First-principles data

## Mo(acac)2 + O → Mo(CH$_{3}$C(O)CC(CH$_{3}$)O)(acac) + OH (all species adsorbed on Mo(110)), acac: acetylacetonate
rev-vdW-DF2 results
remark: this method missed its lab check; the barrier may be too low, as DFT didn't follow the whole path
E$_{TS}$ − E$_{IS}$, with the reactants adsorbed separately as the initial state: 1.66 eV